hybrid DFT (HSE06) run on BaCaTe2S6 (space group #146) finished: calculated smallest valence-to-conduction band separation at the same k-point = 2.02 eV, bandgap calculated with spin–orbit coupling (SOC) = 1.80 eV
DFT (r2SCAN) run on RbNaZnTe2 (space group Cmc21) finished: electronic dielectric constant = 4.44
r2SCAN+rVV10 run on Pb2OSe (space group Pmmn) finished: total magnetic moment per atom = 0.00 μB/atom
DFT (r2SCAN) run on ScTiGe (space group #129) (remark: the magnetic order is undecided) finished: highest magnetic moment on any atom = 0.68 μB, μ_0M_s = 0.00 T, absolute DOS spin polarization at EF = 0.0 %, min(E_non-FM) − EFM = -3 meV per magnetic atom
DFT (r2SCAN) run on SrIn3 (space group #194) finished: total magnetic moment per atom = 0.00 μB/atom
PBEsol, quasi-harmonic to first order run on Zr5Ti (space group #189) finished: average linear thermal expansion coefficient at room temperature (PBEsol) = 6.4 10⁻⁶/K, average linear thermal expansion coefficient from 300 to 1000 K calculated with PBEsol = 6.8 10⁻⁶/K, GGA-PBEsol mean Grüneisen coefficient at room temperature = 1.00, PBEsol temperature derivative of pressure at constant volume at room temperature = 1.90 MPa/K
DFT (r2SCAN) run on Ba2Sn2TeS3 (space group #7) finished: total magnetic moment per atom = 0.00 μB/atom
DFT (r2SCAN) run on TaRu3C (space group #221) finished: total magnetic moment per atom = 0.00 μB/atom
r2SCAN+D4 run on Bi2TeS2 (space group #160) finished: formation energy = -0.38 eV/atom
r2SCAN+rVV10 run on Zr2BCl2 (space group #164) finished: largest minus smallest principal plasma frequency = 4.16 eV
DFT (r2SCAN) run on Na2S (space group P63mc) finished: electronic dielectric constant = 3.52
DFT (r2SCAN) run on Ga2O3 (space group Cmc21) finished: electronic dielectric constant = 3.92, frequency of the softest optical mode at the Brillouin-zone center = -103 1/cm, highest zone-centre vibrational frequency including the LO shift = 791 1/cm; vs measured: Ga2O3 (C2/m): electronic permittivity 3.61
r2SCAN+rVV10 run on Mg3Ga4Se4S5 (space group #164) finished: formation energy = -1.12 eV/atom
r2SCAN+rVV10 run on LaAcTe (space group I4/mmm) finished: total magnetic moment per atom = 0.00 μB/atom
r2SCAN+rVV10, for the best-conducting or the mean polarisation run on Lu4Ni2C4N (space group #25) finished: energy ħω_pl of the lowest plasma resonance (highest-conductivity or mean polarisation) = 17.44 eV
r2SCAN+rVV10, for the best-conducting or the mean polarisation run on ThGa2 (space group #141) (remark: above a zero of ε1 at 0.15 eV that is too damped to count) finished: energy ħω_pl of the lowest plasma resonance (highest-conductivity or mean polarisation) = 14.35 eV